* Si(100)-(2×1), with one H on each dimer atom, reaction Si-H* + MoCp2H2 → Si-MoH2(C5H5)* + CpH (MoCp2H2 = bis(cyclopentadienyl)dihydridomolybdenum), 1.18 nm² cell, gas at 10 Pa: transition-state theory on optB88-vdW//r2SCAN+rVV10 (remark: r2SCAN+rVV10 missed its lab check on sticking probabilities; a higher saddle may lie on the way; a lower path may exist; an upper limit; with estimated vibrations) log10 of net reaction events per site per second at 150 °C, disregarding competing reactions -10.9, log10 of net reaction events per site per second at 250 °C, disregarding competing reactions -8.9, log10 of net reaction events per site per second at 350 °C, disregarding competing reactions -7.5, log10 of net reaction events per site per second at 450 °C, disregarding competing reactions -6.5